Simulation summary

| Formula | System | Functional | Remark | Result |
|---|---|---|---|---|
| gaseous TaOF3 | name: trifluorooxotantalum | ωB97M-V//ωB97X-D3(BJ) | - | tantalum 5d content of the orbital containing the added electron in the relaxed negative ion 49 %; tantalum 6s content of the orbital containing the added electron in the relaxed negative ion 30 %; fluorine 2p content of the orbital containing the added electron in the relaxed negative ion 7 %; oxygen 2p content of the orbital containing the added electron in the relaxed negative ion 5 %; excess-electron orbital weight outside the occupied free-atom shells (relaxed anion) 7 %; √⟨r²⟩ of the excess-electron orbital at the anion's equilibrium structure 1.7 Å |
| gaseous TaCl3(NMe2) | name: trichloro(dimethylamido)tantalum | ωB97M-V//ωB97X-D3(BJ) | a ground state's spin is unsure; spin-contaminated | tantalum 5d content of the orbital containing the added electron in the relaxed negative ion 72 %; tantalum 6s content of the orbital containing the added electron in the relaxed negative ion 18 %; chlorine 3p content of the orbital containing the added electron in the relaxed negative ion 5 %; √⟨r²⟩ of the excess-electron orbital at the anion's equilibrium structure 1.7 Å |
| gaseous TaF5(NH3) | name: amminepentafluorotantalum | ωB97M-V//ωB97X-D3(BJ) | - | tantalum 5d content of the orbital containing the added electron in the relaxed negative ion 70 %; fluorine 2p content of the orbital containing the added electron in the relaxed negative ion 17 %; excess-electron orbital weight outside the occupied free-atom shells (relaxed anion) 10 %; √⟨r²⟩ of the excess-electron orbital at the anion's equilibrium structure 1.4 Å |
| gaseous TaF5(NHMe2) | name: (dimethylamine)pentafluorotantalum | ωB97M-V//ωB97X-D3(BJ) | - | tantalum 5d content of the orbital containing the added electron in the relaxed negative ion 73 %; fluorine 2p content of the orbital containing the added electron in the relaxed negative ion 18 %; excess-electron orbital weight outside the occupied free-atom shells (relaxed anion) 9 %; √⟨r²⟩ of the excess-electron orbital at the anion's equilibrium structure 1.4 Å |